{"formula": "bare Ru(10-10)", "case": "reaction HfCl4 → HfCl3* + Cl* at a full inhibitor layer of (dimethylamino)trimethylsilane (bound by SiMe3(NMe2) → SiC5H14N* + ½ H2; 2.2 per nm²), 0.92 nm² cell", "xc": "optB88-vdW//r2SCAN+rVV10", "remark": "not checked against measurements; its electronic state is in doubt; r2SCAN+rVV10's magnetism here may be an artefact; the top may be a constrained point on the way into the layer", "transition-state energy relative to the separated reactants [eV]": -0.48, "inhibitor-induced shift in transition-state energy (inhibited minus uninhibited surface, each at its best site) [eV]": 3.12}
{"formula": "clean Cu(111)", "case": "reaction [C6H6N]* + AlCl3 → Cl* + [C6H6N]AlCl2 at a full inhibitor layer of aniline (bound by aniline → C6H6N* + ½ H2; 5.4 per nm²), 1.48 nm² of surface per supercell", "xc": "rev-vdW-DF2//r2SCAN+rVV10", "remark": "not checked against measurements; a lower path may exist; a surface atom is drawn up, over an unknown barrier; an inhibitor lifts off the surface, over an unknown barrier; from a constrained structure, not a true saddle; includes a rearrangement of the surface", "transition-state energy relative to the separated reactants [eV]": 1.84, "activation energy Ea referenced to the adsorbed state [eV]": 2.51}
{"formula": "clean W(110)", "case": "reaction [C4H9S]* + SiH2(NEt2)2 → NEt2* + [C4H9S]SiH2(NEt2) (SiH2(NEt2)2 = bis(diethylamino)silane) at a full inhibitor layer of butanethiol (bound by BuSH → C4H9S* + ½ H2; 6.1 per nm²), less one molecule per cell,, 1.48 nm² of surface per supercell", "xc": "r2SCAN+rVV10", "remark": "not checked against measurements; from a constrained structure, not a true saddle; the reference layer relaxed to a lower form", "transition-state energy relative to the separated reactants [eV]": 3.76, "activation energy Ea referenced to the adsorbed state [eV]": 4.37}
{"formula": "amorphous Si3N4 with 4.3 NH2 and 4.3 NH per nm², carrying the product of RuCpEt(CO)2 → RuC9H10O2* (with new covalent bonds)", "case": "reaction Ru(C5H5)Et(CO)2* + H2 → RuH(C5H5)(CO)2* + C2H6, 1.16 nm² of surface per supercell", "xc": "ωB97M-V//r2SCAN+rVV10", "remark": "not checked against measurements; a higher saddle may lie on the way; an approximate top, which may be no true saddle; its edge-sharing tetrahedra may be unusually reactive; one patch of a glass that a learned potential made; the reference surface relaxed to a lower form; the slab has a lower form", "transition-state energy relative to the separated reactants [eV]": 1.95}
{"formula": "clean Mo(110)", "case": "reaction Si(OH)(OtBu)3 → Si(OH)(OtBu)2* + OtBu* (Si(OH)(OtBu)3 = tris(tert-butoxy)(hydroxy)silane) at a full inhibitor layer of (dimethylamino)trimethylsilane (bound by SiMe3(NMe2) → SiC5H14N* + ½ H2; 2.0 per nm²), 1.54 nm² of surface per supercell", "xc": "r2SCAN+rVV10", "remark": "not checked against measurements; a higher saddle may lie on the way; from a constrained structure, not a true saddle; the inhibitors move aside, over an unknown barrier", "transition-state energy relative to the separated reactants [eV]": 2.94, "activation energy Ea referenced to the adsorbed state [eV]": 3.70, "inhibitor-induced shift in transition-state energy (inhibited minus uninhibited surface, each at its best site) [eV]": 4.62}
{"formula": "a-HfO2 slab with 6.7 surface OH per nm²", "case": "reaction O-H* + HfCp(OMe)3 → O-Hf(OMe)3* + CpH (HfCp(OMe)3 = (cyclopentadienyl)trimethoxohafnium) at a full inhibitor layer of (dimethylamino)trimethylsilane (bound by SiMe3(NMe2) + H* → SiC3H9* + C2H7N; 2.5 per nm²), less one molecule per cell,, 1.19 nm² of surface per supercell", "xc": "ωB97M-V//r2SCAN+rVV10", "remark": "not checked against measurements; one patch of a glass that a learned potential made", "transition-state energy relative to the separated reactants [eV]": -0.72, "activation energy Ea referenced to the adsorbed state [eV]": 1.05, "inhibitor-induced shift in transition-state energy (inhibited minus uninhibited surface, each at its best site) [eV]": 0.79, "reaction energy to the adsorbed products, relative to the separated reactants [eV]": -2.60, "ΔEr for non-interacting reactants going to non-interacting products [eV]": -2.00}
{"formula": "H/Si(110) (1 H on each first-layer Si)", "case": "reaction Si-H* + Hf(NEtMe)4 → Si-NEtMe* + HfH(NEtMe)3 (Hf(NEtMe)4 = tetrakis(ethylmethylamido)hafnium), 1.25 nm² of surface per supercell", "xc": "HSE06-D3(BJ)//r2SCAN+rVV10", "remark": "r2SCAN+rVV10 missed its lab check on barriers; from a constrained structure, not a true saddle", "transition-state energy relative to the separated reactants [eV]": 0.49}
{"formula": "a-SiO2 slab with 4.1 surface OH per nm²", "case": "reaction O-H* + Ru(tmm)(CO)3 → O-Ru(CO)3(tmm·H)* (Ru(tmm)(CO)3 = tricarbonyl(trimethylenemethane)ruthenium) at a full inhibitor layer of (dimethylamino)dimethyl(octyl)silane (bound by SiMe2(nOct)(NMe2) + H* → SiC10H23* + C2H7N; 2.8 per nm²), less one molecule per cell,, 1.45 nm² of surface per supercell", "xc": "optB88-vdW//r2SCAN+rVV10", "remark": "not checked against measurements; one patch of a glass that a learned potential made; the reference layer relaxed to a lower form; the slab has a lower form", "transition-state energy relative to the separated reactants [eV]": 0.70, "activation energy Ea referenced to the adsorbed state [eV]": 1.65, "inhibitor-induced shift in transition-state energy (inhibited minus uninhibited surface, each at its best site) [eV]": 0.80, "reaction energy to the adsorbed products, relative to the separated reactants [eV]": -0.66}
{"formula": "pristine (100) surface of TiN", "case": "reaction Ru(tmm)(CO)3 → Ru(tmm)(CO)2* + CO* (Ru(tmm)(CO)3 = tricarbonyl(trimethylenemethane)ruthenium) at a full inhibitor layer of benzoic acid (bound by PhCOOH → C7H5O2* + ½ H2; 5.6 per nm²), less one molecule per cell,, 1.78 nm² of surface per supercell", "xc": "rev-vdW-DF2//r2SCAN+rVV10", "remark": "not checked against measurements; from a constrained structure, not a true saddle; other bonds change too", "transition-state energy relative to the separated reactants [eV]": 4.07, "activation energy Ea referenced to the adsorbed state [eV]": 4.39, "inhibitor-induced shift in transition-state energy (inhibited minus uninhibited surface, each at its best site) [eV]": 4.36}
{"formula": "disordered RuO2 layer on Ru(0001), with 3.8 OH per nm² (a model of ruthenium's native oxide)", "case": "reaction [C4H10O3P]H* + Ru(EtCp)2 → [C4H10O3P]Ru(EtCp)* + EtCpH (Ru(EtCp)2 = bis(ethylcyclopentadienyl)ruthenium) at a full inhibitor layer of butylphosphonic acid (bound by BuPO3H2 + OH* → PC4H10O3* + H2O; 3.8 per nm²), 1.57 nm² cell", "xc": "rev-vdW-DF2//r2SCAN+rVV10", "remark": "not checked against measurements; a spectator ligand has slipped on or left its metal; from a constrained structure, not a true saddle; its electronic state is in doubt; one patch of a glass that a learned potential made", "transition-state energy relative to the separated reactants [eV]": 2.33, "activation energy Ea referenced to the adsorbed state [eV]": 3.08}
{"formula": "a-Al2O3 slab with 7.2 surface OH per nm²", "case": "reaction O-H* + Hf(OiPr)4 → O-Hf(OiPr)3* + iPrOH (Hf(OiPr)4 = tetraisopropoxohafnium), 2.22 nm² of surface per supercell", "xc": "HSE06-D3(BJ)//r2SCAN+rVV10", "remark": "r2SCAN+rVV10 missed its lab check on barriers; a lower path may exist; one patch of a glass that a learned potential made; the slab has a lower form", "transition-state energy relative to the separated reactants [eV]": -2.30}
{"formula": "m-ZrO2(-111) hydroxylated with 4.5 bridging OH nm⁻²", "case": "reaction Ru(tmm)(CO)3 → Ru(tmm)(CO)2* + CO (Ru(tmm)(CO)3 = tricarbonyl(trimethylenemethane)ruthenium) at a full inhibitor layer of ethanol (bound by EtOH + OH* → C2H5O* + H2O; 4.5 per nm²), 1.33 nm² of surface per supercell", "xc": "rev-vdW-DF2//r2SCAN+rVV10", "remark": "not checked against measurements; a higher saddle may lie on the way; from a constrained structure, not a true saddle; the constraint may raise the top", "transition-state energy relative to the separated reactants [eV]": 3.09, "activation energy Ea referenced to the adsorbed state [eV]": 3.47, "inhibitor-induced shift in transition-state energy (inhibited minus uninhibited surface, each at its best site) [eV]": 2.17}
{"formula": "clean Co(0001)", "case": "reaction Ru(EtCp)2 → Ru(EtCp)* + EtCp* (Ru(EtCp)2 = bis(ethylcyclopentadienyl)ruthenium) at a full inhibitor layer of butylphosphonic acid (bound by BuPO3H2 → PC4H10O3* + ½ H2; 5.4 per nm²), less one molecule per cell,, 1.47 nm² of surface per supercell", "xc": "rev-vdW-DF2//r2SCAN+rVV10", "remark": "not checked against measurements; a surface atom is drawn up, over an unknown barrier; from a constrained structure, not a true saddle", "transition-state energy relative to the separated reactants [eV]": 4.95, "activation energy Ea referenced to the adsorbed state [eV]": 5.63, "inhibitor-induced shift in transition-state energy (inhibited minus uninhibited surface, each at its best site) [eV]": 5.33}
{"formula": "clean Ir(111)", "case": "reaction Ru(tmm)(CO)3 → C7H5O3Ru* + H* (by C-H scission; Ru(tmm)(CO)3 = tricarbonyl(trimethylenemethane)ruthenium) at a full inhibitor layer of aniline (bound by aniline → aniline*; 1.3 per nm²), 1.59 nm² of surface per supercell", "xc": "rev-vdW-DF2//r2SCAN+rVV10", "remark": "not checked against measurements; other bonds change too", "transition-state energy relative to the separated reactants [eV]": -2.44, "inhibitor-induced shift in transition-state energy (inhibited minus uninhibited surface, each at its best site) [eV]": -0.15, "reaction energy to the adsorbed products, relative to the separated reactants [eV]": -2.94}
{"formula": "Mo native oxide, modeled as a-MoO3 with 4.1 OH/nm²", "case": "reaction O-H* + Ru(EtCp)2 → O-Ru(EtCp)* + EtCpH (Ru(EtCp)2 = bis(ethylcyclopentadienyl)ruthenium) at a full inhibitor layer of aniline (bound by aniline + OH* → C6H6N* + H2O; 2.7 per nm²), less one molecule per cell,, 1.46 nm² of surface per supercell", "xc": "rev-vdW-DF2//r2SCAN+rVV10", "remark": "not checked against measurements; an unconfirmed saddle; one patch of a glass that a learned potential made", "transition-state energy relative to the separated reactants [eV]": -0.47, "activation energy Ea referenced to the adsorbed state [eV]": 0.37, "inhibitor-induced shift in transition-state energy (inhibited minus uninhibited surface, each at its best site) [eV]": -0.48}
{"formula": "bare TaN(100) (cubic, distorted)", "case": "reaction [C2H3O2]* + HfCl4 → Cl* + [C2H3O2]HfCl3* at a full inhibitor layer of acetic acid (bound by AcOH → C2H3O2* + ½ H2; 5.2 per nm²), 1.54 nm² of surface per supercell", "xc": "r2SCAN+rVV10", "remark": "not checked against measurements; the ideal slab's distortion is peculiar to this cell", "transition-state energy relative to the separated reactants [eV]": 0.46}